DFT results

compound & case & theory & remark & Bader partial charge on the reacting Al atom in the transition-state structure [e] & Bader partial charge on the reacting H atom in the transition-state structure [e] \\
\hline
non-crystalline Al$_{2}$O$_{3}$ with 7.2 surface OH groups per square nanometer & reaction C5H7O2* + H* → Hacac at a full inhibitor layer of acetylacetone (enol) (bound by Hacac + OH* → C5H7O2* + H2O; 3.6 per nm²), cell footprint 1.11 nm² & r²SCAN+rVV10 & one patch of a glass that a learned potential made; the slab has a lower form & 2.59 & 0.64 \\